DFT results

According to r2SCAN, the 17 O atoms (those within 4 Å of the defect) at an O vacancy holding two H (charge 0; as two H on metals; the missing O was bonded to 1 In and 2 Ga; nearest metals Ga at 1.9 Å, In at 2.4 Å, In at 3.1 Å, Ga at 3.3 Å and Ga at 3.4 Å) in amorphous In-Ga oxide (In:Ga = 1:2) (remark: not checked against measurements; a learned potential made the glass; includes a lasting rearrangement of the glass) has an average defect-induced change in the initial-state O 1s binding energy of the same atoms of -0.10 eV.

At the r2SCAN+rVV10 level, the etch step (*Ge)3GeH + H2O(g) + H2O(g) → (*Ge)2GeH(OH) + *GeH + H2O(g) (H2O breaking the Ge-Ge back bond, with a second H2O as the proton's relay) on Ge(111) with a single hydrogen atom chemisorbed on each first-layer germanium atom (1.25 nm² surface cell) shows a Ge-O distance at the transition state (a bond that the reaction forms) of 1.91 Å, a O-H distance at the transition state (a bond that the reaction forms) of 1.04 Å, a Ge-H distance at the transition state (a bond that the reaction forms) of 1.80 Å, a O-H distance at the transition state (a bond that the reaction breaks, shorter of two) of 1.31 Å, a O-H distance at the transition state (a bond that the reaction breaks, longer of two) of 1.45 Å and a TS bond distance of the Ge–Ge bond cleaved in the reaction of 3.20 Å.

At the r2SCAN+rVV10 level, BH3 adsorbed on bare monoclinic ZrO2(-111) (coverage 0.75 per nm², intact) shows a surface distortion energy of 0.37 eV, an E_def(adsorbate) of 1.34 eV, an interaction energy of the deformed adsorbate and surface of -4.11 eV, a non-local van der Waals contribution to the adsorption energy of -0.17 eV, a ΔZPVE upon adsorption of 0.17 eV and a highest harmonic vibrational frequency of the adsorbate of 2542 cm-1.

At the RPBE//rev-vdW-DF2 level, a layer of atomically adsorbed Br on the (010) facet of ScSi terminated by scandium and silicon (indexed with c < a < b) (surface cell area 1.16 nm²) (remark: not checked against measurements; the program warned about an electronic state) shows an E_f per adsorbate at 7.7 nm⁻² (average, referenced to Br2(g)) of -2.05 eV and an E_f per adsorbate at 8.6 nm⁻² (average, referenced to Br2(g)) of -1.83 eV.